At the LAK ΔSCF on r2SCAN geometries level, a Zn atom (neighbours O at 1.94, 1.97, 2.01 and 2.03 Å; nearest metal Zn at 2.81 Å) in amorphous Ga-Zn oxide (Ga:Zn = 1:5) (defect-free, quenched sample 5) (remark: not checked against measurements; a learned potential made the glass) shows a core-level Zn 2p binding-energy shift (relative to its element's mean in the defect-free film) of 0.15 eV. At the r2SCAN ΔSCF level, a Zn atom (neighbours O at 1.92, 2.06 and 2.19 Å; H at 1.65 Å; nearest metal Ga at 2.68 Å; 1.65 Å from the defect) at an O vacancy with one H 2.8 Å away (charge -1; as H on metal; the missing O was bonded to 2 Ga and 1 Zn; the metals nearest to the vacant site are Ga at 1.5 Å, Zn at 1.9 Å, Ga at 2.1 Å, Zn at 3.3 Å and Ga at 3.4 Å) in amorphous GaZnO_x (Ga/Zn = 1/1) (remark: not checked against measurements; a learned potential made the glass; metals trap two of the electrons; without the cell's charged background, about 0.2 eV higher per unit of positive charge) shows a core-level Zn 2p binding-energy shift (relative to its element's mean in the defect-free film) of 0.34 eV. According to LAK ΔSCF on r2SCAN geometries, a Zn atom (neighbours O at 1.90, 1.92, 2.01 and 2.08 Å; nearest metal Ga at 3.01 Å; 2.35 Å from the defect) at an O vacancy (charge +2; the missing O was bonded to 2 In, 1 Ga and 1 Zn; nearest metals In at 2.3 Å, Zn at 2.3 Å, In at 2.9 Å, Ga at 2.9 Å and Ga at 3.4 Å) in amorphous oxide with a metal composition of In:Ga:Zn = 2:3:1 (remark: not checked against measurements; a learned potential made the glass; without the cell's charged background, about 0.2 eV higher per unit of positive charge) has a core-level Zn 2p binding-energy shift (relative to its element's mean in the defect-free film) of -0.01 eV. At the LAK ΔSCF on r2SCAN geometries level, a Zn atom (neighbours O at 1.85, 1.90 and 1.94 Å; nearest metal Ga at 2.98 Å; 2.41 Å from the defect) at an O vacancy (charge +2; the missing O was bonded to 2 Ga and 1 Zn; nearest metals Ga at 1.6 Å, Ga at 2.0 Å, Zn at 2.4 Å, Ga at 3.3 Å and Zn at 3.3 Å) in amorphous oxide with a metal composition of In:Ga:Zn = 1:3:6 (remark: not checked against measurements; a learned potential made the glass; includes a lasting rearrangement of the glass; without the cell's charged background, about 0.2 eV higher per unit of positive charge) shows a core-level Zn 2p binding-energy shift (relative to its element's mean in the defect-free film) of 1.17 eV. According to r2SCAN ΔSCF, a Zn atom (neighbours O at 1.86, 1.89 and 1.94 Å; nearest metal Zn at 3.04 Å; 2.13 Å from the defect) at an O vacancy (charge +2; the missing O was bonded to 1 In and 3 Zn; nearest metals Zn at 2.1 Å, Zn at 2.1 Å, In at 2.5 Å, Zn at 2.8 Å and In at 3.3 Å) in amorphous InZnO_x (In/Zn = 1/3) (remark: not checked against measurements; a learned potential made the glass; without the cell's charged background, about 0.2 eV higher per unit of positive charge) has a core-level Zn 2p binding-energy shift (relative to its element's mean in the defect-free film) of 0.91 eV. At the LAK ΔSCF on r2SCAN geometries level, a Zn atom (with a share of the trapped electrons; neighbours O at 1.94, 1.95 and 2.00 Å; nearest metal In at 2.61 Å; 3.31 Å from the defect) at interstitial H (charge -1; as a hydroxyl; nearest metals In at 2.5 Å, In at 2.6 Å, In at 2.8 Å, In at 2.9 Å and In at 3.3 Å) in amorphous InZnO_x (In/Zn = 1/2) (remark: not checked against measurements; a learned potential made the glass; metals trap two of the electrons, and in HSE06 such forms are almost never as stable as charge +1; includes a lasting rearrangement of the glass; without the cell's charged background, about 0.2 eV higher per unit of positive charge) shows a core-level Zn 2p binding-energy shift (relative to its element's mean in the defect-free film) of -0.06 eV. At the HSE06 ΔSCF on r2SCAN geometries level, the vacancy-hydrogen pair (V_S–Hᵢ) in cubic zinc sulfide (charge +1, atom: Zn with 1 H at 1.79 Å and 3 S at 2.33 to 2.39 Å, 1.8 Å from the defect) (remark: such values missed their lab check, which had only other elements) shows a core-level Zn 2p binding-energy shift (relative to the perfect crystal) of 0.60 eV. According to r2SCAN ΔSCF, a Zn atom (with a share of the trapped electrons; neighbours O at 1.90 and 2.13 Å; nearest metal Zn at 2.38 Å; 1.71 Å from the defect) at an O vacancy with one H 4.0 Å away (charge -1; as H on metal; the missing O was bonded to 1 Ga and 2 Zn; the metals nearest to the vacant site are Zn at 1.4 Å, Zn at 1.7 Å, Ga at 2.1 Å, Ga at 3.1 Å and Zn at 3.2 Å) in amorphous GaZnO_x (Ga/Zn = 1/2) (remark: not checked against measurements; a learned potential made the glass; metals trap two of the electrons, and in HSE06 such forms are almost never as stable as charge +1; without the cell's charged background, about 0.2 eV higher per unit of positive charge) has a core-level Zn 2p binding-energy shift (relative to its element's mean in the defect-free film) of 0.05 eV. At the HSE06 ΔSCF on r2SCAN geometries level, the metal atom (of those within 4 Å) whose 1s level changes most at an O vacancy (charge +2) in reduced-density amorphous InGaZnO₄ (ρ = 5.53 g cm⁻³) (remark: not checked against measurements; a learned potential made the glass; without the cell's charged background, about 0.2 eV higher per unit of positive charge; some sites include a lasting rearrangement of the glass) shows a core-level Zn 2p binding-energy shift (relative to its element's mean in the defect-free film, mean over the 3 sites where it's bonded to 4 O) of 0.36 eV. According to LAK ΔSCF on r2SCAN geometries, a Zn atom (neighbours O at 1.90, 1.97 and 2.02 Å; H at 1.64 Å; nearest metal Zn at 2.72 Å; 1.64 Å from the defect) at an O vacancy with one H 2.3 Å away (charge -1; as H on metal; the missing O was bonded to 1 In, 1 Ga and 1 Zn; the metals nearest to the vacant site are Ga at 1.6 Å, In at 1.8 Å, Zn at 2.6 Å, Zn at 2.9 Å and Ga at 3.4 Å) in amorphous In-Ga-Zn oxide (In:Ga:Zn = 2:1:1) (remark: not checked against measurements; a learned potential made the glass; metals trap two of the electrons, and in HSE06 such forms are almost never as stable as charge +1; without the cell's charged background, about 0.2 eV higher per unit of positive charge) has a core-level Zn 2p binding-energy shift (relative to its element's mean in the defect-free film) of -0.53 eV. According to r2SCAN ΔSCF, the nitrogen-vacancy pair (N_Se–V_Se) in zinc-blende ZnSe [F4̄3m] (charge -1, atom: Zn with 1 N at 1.91 Å and 2 Se at 2.46 Å, 1.9 Å from the defect) (remark: such values missed their lab check, which had only other elements) has a core-level Zn 2p binding-energy shift (relative to the perfect crystal) of -0.18 eV, an initial-state part of the Zn 2p shift (relative to the perfect crystal) of -0.24 eV and a final-state (screening) part of the Zn 2p shift (relative to the perfect crystal) of 0.06 eV. According to LAK ΔSCF on r2SCAN geometries, the nearest metal to an H on metal at interstitial H (charge -1) in amorphous InZnO_x (In/Zn = 1/1) (remark: not checked against measurements; a learned potential made the glass; without the cell's charged background, about 0.2 eV higher per unit of positive charge; some sites may ionize in a larger cell; some sites include a lasting rearrangement of the glass; most sites probably have a lower form) has a core-level Zn 2p binding-energy shift (relative to its element's mean in the defect-free film, mean over 18 sites where that is Zn) of -0.01 eV, a core-level Zn 2p binding-energy shift (relative to its element's mean in the defect-free film, lowest of 18 sites where that is Zn) of -0.49 eV, a core-level Zn 2p binding-energy shift (relative to its element's mean in the defect-free film, highest of 18 sites where that is Zn) of 0.40 eV, a core-level Zn 2p binding-energy shift (relative to its element's mean in the defect-free film, mean over the 14 sites where it's bonded to 3 O and 1 H) of 0.03 eV and a core-level Zn 2p binding-energy shift (relative to its element's mean in the defect-free film, mean over the 4 sites where it's bonded to 4 O and 1 H) of -0.16 eV. According to LAK ΔSCF on r2SCAN geometries, a Zn atom (neighbours O at 1.91, 1.94, 2.05 and 2.32 Å; nearest metal Ga at 3.00 Å; 2.55 Å from the defect) at an O vacancy (charge +2; the missing O was bonded to 1 In, 1 Ga and 1 Zn; nearest metals Zn at 2.5 Å, In at 2.8 Å, Ga at 2.9 Å, Ga at 3.2 Å and Zn at 3.3 Å) in amorphous In-Ga-Zn oxide (In:Ga:Zn = 1:2:1) (remark: not checked against measurements; a learned potential made the glass; without the cell's charged background, about 0.2 eV higher per unit of positive charge) has a core-level Zn 2p binding-energy shift (relative to its element's mean in the defect-free film) of 0.57 eV. At the HSE06 ΔSCF level, a Zn atom (bonded to 3 O at 1.89 to 2.01 Å and 1 N at 1.96 Å; bonded to the added N; 1.4 Å into the amorphous In3GaZn2O8 from the interface) at an O vacancy with added NH (charge 0; 0.1 Å into the amorphous In3GaZn2O8 from the interface) in a stack of amorphous HfO2 on amorphous In3GaZn2O8 (remark: atoms' shifts narrowly missed their lab check; one small model of the interface; a lower structure may be missing) shows a core-level Zn 2p binding-energy shift (relative to the same atom without the defect) of -0.21 eV. At the LAK ΔSCF on r2SCAN geometries level, a Zn atom (neighbours O at 1.85, 1.85 and 1.95 Å; nearest metal Zn at 2.96 Å; 2.29 Å from the defect) at an O vacancy (charge +2; the missing O was bonded to 2 Ga and 1 Zn; nearest metals Ga at 2.3 Å, Zn at 2.3 Å, Ga at 2.4 Å, Ga at 3.1 Å and Ga at 3.4 Å) in amorphous Ga-Zn oxide (Ga:Zn = 2:1) (remark: not checked against measurements; a learned potential made the glass; without the cell's charged background, about 0.2 eV higher per unit of positive charge) shows a core-level Zn 2p binding-energy shift (relative to its element's mean in the defect-free film) of 0.23 eV.